We ran PBE on the (100) surface of FeCoNi (space group Imm2) (3.7 Å film) and found that its density of states N(E) averaged over approximately E_F ± 0.2 eV is 1.340 states/eV per atom, its spin polarisation in the vicinity of the Fermi level is -69.74 % and its largest atomic spin magnetic moment is 2.919 μB. We ran LDA on the (11-20) facet of titanium monosulfide (space group P-6m2, No. 187) (6.4 Å slab) and found that its density of states N(E) averaged over approximately E_F ± 0.2 eV is 0.980 states/eV per atom. When the (110) facet of TaZrC2 (space group P4/mmm, No. 123) (9.2 Å slab) is calculated with PBEsol, the density of states N(E) averaged over approximately E_F ± 0.2 eV is 0.230 states/eV per atom. We ran LDA (VWN) on a thin (111)-oriented layer of tantalum (t ≈ 10 Å, outermost Ta atoms replaced with Nb) and found that its density of states N(E) averaged over approximately E_F ± 0.2 eV is 1.235 states/eV per atom. We ran PBEsol on a thin (001)-oriented layer of cadmium oxide (t ≈ 12 Å, outermost Cd atoms replaced with Zn) (remark: doubtful) and found that its density of states N(E) averaged over approximately E_F ± 0.2 eV is 0.054 states/eV per atom. We ran PBE on the (010) facet of ordered PdGe0.5Si0.5 (space group Pmc21, No. 26) (18.5 Å slab) and found that its density of states N(E) averaged over approximately E_F ± 0.2 eV is 0.379 states/eV per atom. We ran rSCAN on the (110) facet of CsCl-type AgLi (space group Pm-3m, No. 221) (6.7 Å slab) and found that its density of states N(E) averaged over approximately E_F ± 0.2 eV is 0.283 states/eV per atom. When the (001) facet of Sn4Ge3 (space group C2/m, No. 12) (18.5 Å slab) is calculated with r²SCAN, the density of states N(E) averaged over approximately E_F ± 0.2 eV is 0.455 states/eV per atom. When the (010) facet of titanium monosilicide (space group Cmmm, No. 65) (8.4 Å slab) is calculated with PBEsol, the density of states N(E) averaged over approximately E_F ± 0.2 eV is 0.879 states/eV per atom. When the (010) surface of Ca2In (space group Pnma) (5.3 Å film) is calculated with r²SCAN (remark: doubtful), the density of states N(E) averaged over approximately E_F ± 0.2 eV is 0.578 states/eV per atom. We ran PBE on the (001) facet of β-manganese monoboride (8.2 Å slab) and found that its density of states N(E) averaged over approximately E_F ± 0.2 eV is 0.655 states/eV per atom, its spin polarisation in the vicinity of the Fermi level is 30.00 % and its largest atomic spin magnetic moment is 2.405 μB. When a two-dimensional crystal of SnNbS2Se2 (space group Pm, No. 6) (N = 2 layers) is calculated with PBE+D3(BJ), the density of states N(E) averaged over approximately E_F ± 0.2 eV is 0.396 states/eV per atom. When AlCoAg (space group I4mm, No. 107) is calculated with PBEsol, the density of states N(E) averaged over approximately E_F ± 0.2 eV is 0.482 states/eV per atom and the ⟨v_F⟩ is 4.248 10⁵ m/s. We ran PBE on the (010) facet of ordered NbAs0.5P0.5 (space group Imm2, No. 44) (5.1 Å slab) and found that its density of states N(E) averaged over approximately E_F ± 0.2 eV is 0.880 states/eV per atom. When the (010) facet of SnPdCu2 (space group P21/m, No. 11) (8.8 Å slab) is calculated with PBEsol, the density of states N(E) averaged over approximately E_F ± 0.2 eV is 0.366 states/eV per atom. When the (010) surface of PdNiSi2 (space group Pmn21) (10.7 Å film) is calculated with PBE, the density of states N(E) averaged over approximately E_F ± 0.2 eV is 0.342 states/eV per atom. When the (010) facet of Cu2MoTi (space group Pmn21, No. 31) (9.6 Å slab) is calculated with LDA, the density of states N(E) averaged over approximately E_F ± 0.2 eV is 0.889 states/eV per atom. We ran PBEsol on the (010) facet of ordered Si2.5Ge1.5C (space group Cm, No. 8) (5.3 Å slab) (remark: doubtful: the cell's symmetry or starting geometry may have kept it from a lower structure) and found that its density of states N(E) averaged over approximately E_F ± 0.2 eV is 0.358 states/eV per atom. When the (110) surface of B2 IrAl (space group Pm-3m) (8.5 Å film) is calculated with PBE, the density of states N(E) averaged over approximately E_F ± 0.2 eV is 0.408 states/eV per atom. When IrNiSi2 (space group Pmn21, No. 31) is calculated with PBEsol, the density of states N(E) averaged over approximately E_F ± 0.2 eV is 0.174 states/eV per atom. We ran PBEsol on the (001) facet of AuHf2 (space group I4/mmm, No. 139) (17.3 Å slab) and found that its density of states N(E) averaged over approximately E_F ± 0.2 eV is 1.084 states/eV per atom. When WMoN (space group I41md) is calculated with r²SCAN, the density of states N(E) averaged over approximately E_F ± 0.2 eV is 0.601 states/eV per atom. We ran LDA on SnSiGe2 (space group P3m1) (remark: doubtful) and found that its density of states N(E) averaged over approximately E_F ± 0.2 eV is 0.077 states/eV per atom. We ran PBEsol on the (0001) facet of δ-Ni2Al3 (4.9 Å slab) and found that its density of states N(E) averaged over approximately E_F ± 0.2 eV is 0.341 states/eV per atom.